Simulation summary

r2SCAN run on amorphous InGaZnO4 (a-InGaZnO4), O atom (bonded to 2 In, 1 Ga and 1 Zn; 2.53 Å from the defect) at an O vacancy (charge 0; the missing O was bonded to 3 In and 1 Zn; nearest metals Zn at 1.6 Å, In at 1.6 Å, In at 2.3 Å, In at 2.5 Å and Ga at 3.6 Å) (remark: such values missed their lab check; a learned potential made the glass) finished: quadrupole coupling C_Q of ¹⁷O = 2.81 MHz, field-gradient asymmetry η = 0.41